First-principles data

[vdW-DF2] FeAg3C6N6 (P-31m), B substituting for C, 1 in 12: DOS near E_F (about ±0.4 eV) = 0.272 states/eV per atom, spin polarisation near the Fermi level = -31.90 %, total magnetization of the cell = 0.996 μB, highest spin moment of any atom = 0.653 μB
[HSE] LaScP (I4/mmm), (100) surface, 6.3 Å film: electron work function = 3.0 eV
[WC] monoclinic Ag2Cr2SiS6 (C2/m, No. 12), P_S (3-fold site), 1-in-18 replacement (remark: not the ground state; doubtful: it includes the strain energy of another functional's geometry): substitution energy = 1.2 eV
[HSE] Ba2Pt3AuGa4 (P-4m2), Pd substituting for Pt (4-fold site), 1 in 12: substitution energy = 0.1 eV
[HISS] wurtzite-stannite Cu2ZnGeS4 (Pmn21), Fe substituting for Cu, 1 in 8: calculated largest energy gap near the Fermi level = 1.664 eV, calculated gap between the highest occupied and lowest unoccupied levels = 1.664 eV, total magnetization of the cell = 3 μB, highest spin moment of any atom = 2.720 μB; vs measured: undoped Cu2ZnGeS4 (wurtz-stannite, Pmn21): band gap = 2.14 eV (indirect, E parallel to b, extrapolated to 0 K, polarised optical absorption)
[MACE-MPA-0 (machine-learned potential)] SnSi3O8 (P-4m2): volume = 20 Å³ per atom
[AM05] monoclinic Sr4ZnCdO6 (C2/m, No. 12): CBM effective mass = 0.38 mₑ
[r²SCAN] tetragonal PtPd3Ni4(100) (I4/mmm, No. 139), 9.4-Å-thick slab: DOS near E_F (about ±0.2 eV) = 0.994 states/eV per atom, spin polarisation near the Fermi level = -69.80 %, highest spin moment of any atom = 1.117 μB
[rVV10] NbTe2 (P63/mmc), sheet, 3 layers: electron work function = 4.8 eV
[HSE] monoclinic OsSbTe (P2_1/c, No. 14): calculated largest energy gap near the Fermi level = 1.450 eV, calculated gap between the highest occupied and lowest unoccupied levels = 1.450 eV
[r²SCAN] tetragonal Y4RuNi3 (P4/mmm, No. 123), Vac_Ni[0] (site 1 of 2), pure-element reservoirs, 32-atom supercell: E_f = 0.8 eV
[r²SCAN] hexagonal SrAs(11-20) (P-6m2, No. 187), 14.4-Å-thick slab: CBM depth below vacuum = 2.4 eV